| formula | space group | method | states at the Fermi level [per eV per atom] |
|---|---|---|---|
| intermetallic Ca5YIn6 | No. 71 | r2SCAN | 0.47 |
| Ba3LaNb2O9 (barium lanthanum niobium oxide) | No. 164 | r2SCAN | 0.28 |
| intermetallic YPt4Zn2Al | No. 166 | r2SCAN | 0.39 |
| ZrAlSb2 | Amm2 | r2SCAN | 0.27 |